Q: What does r²SCAN give for the (100) surface of PtIn5 in I4/mcm (10.5 Å film)?
A: The average nearest-neighbor distance is 2.826 Å, the vertical distance between the film's topmost and bottommost nuclei is 9.329 Å and the shortest nearest-neighbor distance is 2.747 Å.

Q: What does LDA give for rhenium trioxide (ReO3) in P6/mmm?
A: The density of states N(E) averaged over approximately E_F ± 0.2 eV is 0.196 states/eV per atom and the average band velocity magnitude at E_F is 7.478 10⁵ m/s.

Task: estimate the GGA-PBEsol result for a (11-20) thin film of MgIr2Zn6 (~7 Å thick ({10-10} of the parent hexagonal lattice), outermost Zn replaced by In).
Answer: average nearest-neighbor distance 2.632 Å, thickness t measured between outermost atomic centres 7.296 Å and nearest-neighbor distance between a substituted site and the rest of the film 2.797 Å

Q: What does PET-OMat-S (machine-learned potential) give for the (11-20) facet of CoNi2Cu5 in R3m (6.2 Å thick)?
A: The surface formation energy is 1.98 J/m².

Task: estimate the optPBE-vdW result for a Cd_Mg center (next to 1 Ca and 11 Mg) in CaMg8 in I4/mmm (site fraction 1/24).
Answer: substitution energy E_sub -0.31 eV

Q: What does r2SCAN+SOC give for a neutral S_Sn center (next to 2 Se and 4 Te) in Sn2SSeTe2 in C2/m (vs. pure elements, 36 atoms/cell) (remark: doubtful: it includes the strain energy of another functional's geometry)?
A: The formation energy E_f is 1.79 eV.

Task: estimate the GGA-PBEsol result for a neutral V_Te center (site 4 of 5) in CdHg2Zn2Te5 in Cm (vs. pure elements, 30 atoms/cell).
Answer: formation energy E_f 1.75 eV

Q: What does r2SCAN+D3(BJ) give for HfZrTiS6 in Cm?
A: The harmonic mean of the directional hole effective masses is 0.715 mₑ.